Calculated properties

Q: What does r²SCAN+rVV10 give for the etch step (*Ge)2(*GeH)Ge(OH) + HCl(g) → (*Ge)2(*GeH)GeCl + H2O(g) (HCl replacing OH) on Ge(100)-(2×1) surface with one OH and one H per dimer (all OH on the same side of the dimer row) (at the Ge that starts bonded to O at 1.80, Ge at 2.44, Ge at 2.45 and Ge at 2.52 Å, whose 1.80 Å bond breaks, 1.28 nm² cell) (remark: not checked against measurements; a proton is already shared or passed in the adsorbed state)?
A: The E_ads of the reactant (negative if bound) is -0.79 eV.

Q: What does transition-state theory on RPBE with PBEsol's prefactor give for a single Au adatom at an A step (with a square microfacet) of Pd(111) (remark: the same calculation in r2SCAN+rVV10 missed its lab check on barriers; the slab's magnetism may be an artefact)?
A: The jump rate per path parallel to the step at its foot, 25 °C is 5.6e+06 s⁻¹, the jump rate per path parallel to the step at its foot, 100 °C is 7.6e+07 s⁻¹, the jump rate per path parallel to the step at its foot, 250 °C is 1.5e+09 s⁻¹ and the jump rate per path parallel to the step at its foot, 400 °C is 7.6e+09 s⁻¹.

Task: estimate the r²SCAN+rVV10 result for a Br atom (bonded to Hf, and to Zr of the surface; accepting an H bond from O; one of 2 alike) of intact adsorbed HfBr4 on (1̄11)-oriented monoclinic ZrO₂ after surface hydroxylation (4.5 × 10¹⁴ OH/cm² in bridging sites) (coverage 0.75 per nm²) (remark: a bond of the surface opens).
Answer: Br-Hf bond distance 2.59 Å, bond length between adsorbate Br and surface Zr 3.08 Å, H···acceptor distance of the hydrogen bond accepted from O 2.71 Å and z − z(top heavy atom of the adsorbate-free surface) 1.3 Å

Task: estimate the DD-PBE0 on HSE06 geometries result for a H interstitial adjacent to an As-on-Ga antisite defect (Hᵢ–As_Ga) in zinc-blende GaAs (F4̄3m) (charge 0, spin 1/2, about C3v symmetry, nucleus: H with 1 As at 1.56 Å, part of the defect, 2.83 Å from the atom with the most spin) (remark: this charge is never the stable one).
Answer: ¹H isotropic hyperfine coupling constant -1.14 MHz, T(¹H) (A∥ = A_iso + 2T) 0.62 MHz and spin density integrated over the atom's Voronoi cell 0.008 electrons

Task: estimate the RPBE on rescaled r²SCAN geometries result for F trapped at a vacancy of Si in ZrSi₂ (Cmcm) (the lowest of the inequivalent Si sites) (remark: not checked against measurements).
Answer: log₁₀ c_v for 50% F trapping at 100 °C (c_v in vacancies per host atom) -27.3, log₁₀ c_v for 50% F trapping at 400 °C (c_v in vacancies per host atom) -15.5 and log₁₀ c_v for 50% F trapping at 800 °C (c_v in vacancies per host atom) -10.1

Task: estimate the PBEsol ΔSCF on r²SCAN+rVV10 geometries result for a C atom (bonded to 2 H and O, and to Ir of the surface) of intact adsorbed HCHO on Ir(111) surface with a 1/4 ML (2×2) oxygen overlayer in fcc hollow sites (coverage 0.98 per nm²) (remark: at best metastable, as a reacted form is lower).
Answer: C 1s BE (vs. E_F, one-point calibration to experiment) 284.42 eV

Task: estimate the optB88-vdW//rev-vdW-DF2 result for the reaction RhO(hfac)* → RhO* + hfac* on Rh(100) (hfac: hexafluoroacetylacetonate) (remark: the same calculation in rev-vdW-DF2 missed its lab check; an earlier saddle may be higher).
Answer: activation barrier relative to the adsorbed reactant 0.53 eV

Q: What does r²SCAN ΔSCF give for a metal with a share of the trapped electrons at an O vacancy holding one H (charge -1; with two electrons trapped on metals) in In-Ga-Zn oxide (amorphous, 2:1:1 metal atomic ratio) (remark: not checked against measurements; a learned potential made the glass; most sites may ionize in a larger cell; some sites aren't minima in HSE06; some sites include a lasting rearrangement of the glass; most sites are probably less stable than at charge +1)?
A: The 1σ of the Ga 2p CLS (N = 21 sites with Ga as that atom) is 0.24 eV, the 1σ of the In 3d CLS (N = 33 sites with In as that atom) is 0.20 eV and the 1σ of the Zn 2p CLS (N = 5 sites with Zn as that atom) is 0.25 eV.

Task: estimate the DFT (r2SCAN) result for amorphous Ti₄₂Si₈N₅₀ with one added Pt atom (relaxed from the largest voids, mean over sites) (remark: a learned potential made the glass).
Answer: QTAIM charge of Pt at the equilibrium position -1.30 e, Bader atomic volume of Pt in the relaxed resting position 26.2 Å3, magnetic moment of Pt at rest (not at a saddle point) 0 μB and distance from Pt to its nearest neighbor at rest 2.29 Å

Q: What does hybrid DFT (HSE06) give for near-interfacial V_O (F added) in Si₄O₅N₂/Si(001) (0.6 Å into the amorphous Si4O5N2 from interface 1) (remark: one site in one model; not checked against measurements)?
A: The passivation energy E_pass vs. molecular F₂ (E_F = E_v + E_g/2 of Si, exothermic if negative) is -4.93 eV and the passivation energy with HF, releasing 1/2 H₂ (negative if exothermic, Fermi level at Si midgap) is -2.02 eV.

Task: estimate the RPBE result for Si substituting for Mo at the Σ5 (310)[001] symmetric tilt grain boundary in bcc Mo (one Si atom per 0.31 nm² of boundary, pulled along its normal at 0 K with the lateral lattice held, 52-site bicrystal 5.2 Å across at its narrowest with boundaries 13 Å apart, strain counted from the clean bicrystal's length, tension positive) (remark: not fully relaxed).
Answer: stress along the loading direction at 15% strain 16.3 GPa and stress along the loading direction at 18% strain 12.8 GPa

Task: estimate the LAK on r²SCAN geometries result for a Ga atom (bonded to 4 O; 3.18 Å from the defect) at an O vacancy holding one H (charge +1; as H on metal; the missing O was bonded to 1 Ga and 3 Zn; nearest metals Ga at 1.8 Å, Zn at 2.1 Å, Zn at 2.6 Å, Zn at 2.8 Å and Ga at 3.2 Å) in a-Ga-Zn-O (cation ratio Ga:Zn = 1:5) (remark: such values missed their lab check; a learned potential made the glass).
Answer: quadrupole interaction constant C_Q of the ⁷¹Ga nucleus 19.0 MHz

Q: What does binary-encounter-Bethe (BEB) theory on G0W0 levels//ωB97X-D3(BJ) give for gaseous SnCpCl3 (name: trichloro(cyclopentadienyl)tin) (remark: not checked against measurements)?
A: The electron ionization (EI) cross-section peak energy is 68 eV.

Q: What does DFT (r2SCAN) give for an In atom (with a share of the trapped electrons; neighbours O at 2.10, 2.15, 2.20 and 2.30 Å; nearest metal In at 2.84 Å; 2.21 Å from the defect) at an O vacancy holding one H (charge -1; as H on metal; the missing O was bonded to 1 In, 1 Ga and 1 Zn; nearest metals Zn at 1.9 Å, Ga at 1.9 Å, In at 2.2 Å, Ga at 3.2 Å and In at 3.7 Å) in amorphous In-Ga-Zn oxide (In:Ga:Zn = 3:2:1) (remark: such values missed their lab check, which had only other elements; a learned potential made the glass; metals trap two of the electrons, and in HSE06 such forms are almost never as stable as charge +1)?
A: The C_Q (e²qQ/h) of ¹¹⁵In is -303 MHz and the asymmetry parameter of the nuclear quadrupole interaction is 0.88.

Task: estimate the r²SCAN ΔSCF result for an O atom (neighbours Ga at 1.81 Å (which has 4 O), Zn at 1.93 Å (4 O), Zn at 1.95 Å (4 O)) in a-Ga-Zn-O (cation ratio Ga:Zn = 2:1) (defect-free, quenched sample 7) (remark: not checked against measurements; a learned potential made the glass).
Answer: O 1s XPS binding energy shift vs. the mean over O atoms in the defect-free film -0.93 eV

Q: What does r²SCAN+rVV10 give for one Zn atom on free-standing monolayer 1T-PtS2 with one S vacancy in the upper face (remark: not checked against measurements; assumes that the spin changes freely)?
A: The through-sheet diffusion barrier from above, starting at the landing site is 1.88 eV and the bottom-to-top penetration barrier (E_b) from the as-landed adsorbed state is 1.56 eV.

Q: What does ωB97M-V/SMD//B3LYP-D4 give for the first TS of aqueous H₂O₂-mediated Ga-As bond oxidation in the GaAs model cluster Ga(OH)₂(H₂O)-AsH₂ (3 further explicit waters, etchant at 1 mol/L, multistep oxidation; at this point: Ga-O forms, Ga-O breaks and 3 H transfers)?
A: The WBI(Ga–As_leaving) is 0.95, the intrinsic atomic orbital (IAO) charge on the Ga center is 1.01 e, the IAO partial charge of the leaving arsenic atom is -0.13 e and the Wiberg bond index of the forming Ga–O bond is 0.44.

Q: What does harmonic transition-state theory on rev-vdW-DF2 give for the reaction Co(CH3C(O)CC(CH3)O)(acac)2* → Co(acac)2* + CH3C(O)CC(CH3)O* on Co/Si-terminated CoSi2(110) (acac: acetylacetonate) (remark: this method missed its lab check on barriers; the surface itself rearranges; the barrier may be too low, as DFT didn't follow the whole path; the saddle is mainly another motion than the bond's breaking)?
A: The log10 of the reverse rate constant in s⁻¹ at 300 °C, per site at unit coverages is 4.0.

Task: estimate the DFT-PBEsol result for Mg diffusion along the Cu(111)/Ti(0001) coincidence interface (matched at 4:3 surface cells, rotated by 30°, Ti strained by -0.6% and -0.6%) (remark: the same calculation in r2SCAN missed its lab check; an idealized interface).
Answer: Q ∥ [1̄01] (incl. any defect formation) 1.68 eV and Q ∥ [12̄1] (incl. any defect formation) 1.68 eV

Task: estimate the DFT (r2SCAN) result for the polar Pca2₁ phase of Hf₀.₅Zr₀.₅O₂ with 12.5 cat.% La and 6.25 cat.% Mo (stress-free, one quasi-random Hf13Zr13La4Mo2O64 cell, uniform polarization reversal with oxygen crossing the cation planes, through Pbcm) (remark: not checked against measurements).
Answer: ferroelectric switching barrier 168.3 meV per formula unit, energy difference between the reversed and initial states at fixed dopant positions 2.2 meV per formula unit and spontaneous polarization P_s (half the switched charge along c) 77.0 μC cm⁻²

Task: estimate the DFT (r2SCAN) result for a W interstitial (Wᵢ) in InAlP₂ (P4̄m2).
Answer: Bader charge of the W atom in charge state +4 0.92 e, Bader charge of the W atom in charge state +3 0.79 e, Bader charge of the W atom in charge state +2 0.60 e, Bader charge of the W atom in charge state +1 0.28 e and Bader charge of the W atom in charge state 0 0.11 e

Q: What does RPBE on rescaled r²SCAN geometries give for a S interstitial (Sᵢ) in Ni₃Si (Pm3̄m) (under 1 bar each of H2S and H2, if no compound forms) (remark: not checked against measurements; the small cell strains the interstitial, raising its energy)?
A: The log10 of the sulfur solubility (atoms per host atom) at 100 °C is -56.9, the log10 of the sulfur solubility (atoms per host atom) at 400 °C is -32.5 and the log10 of the sulfur solubility (atoms per host atom) at 800 °C is -21.1.

Q: What does rev-vdW-DF2 give for the reaction COH* → CO* + H* on Pt(111) (remark: this method missed its lab check)?
A: The activation barrier relative to the adsorbed reactant is 0.95 eV.

Task: estimate the r²SCAN molecular dynamics result for one impact of a neutral 5 eV F atom on bare Cu(111) slab (incident along the normal, on a line that passes 0.71 Å from Cu at the top and 1.90 Å from Cu at the top, slab at 0 K, depths below the host's highest atom, negative above it) (remark: one trajectory, not a mean).
Answer: depth coordinate of the projectile at time 1.1 fs -2.76 Å, depth coordinate of the projectile at time 8.3 fs -2.13 Å, depth coordinate of the projectile at time 15.1 fs -1.50 Å, depth coordinate of the projectile at time 21 fs -1.08 Å, depth coordinate of the projectile at time 25.5 fs -1.02 Å and depth coordinate of the projectile at time 35 fs -1.17 Å